Calculated properties

At the r2SCAN-L level, 4H-Ge (space group P63/mmc) (started as P63/mmc) shows a calculated band gap of 0.00 eV. At the r2SCAN+rVV10 level, Ta$_5$Fe (space group #123) (-1.2% biaxial strain in the (100) plane) shows a calculated band gap of 0.00 eV.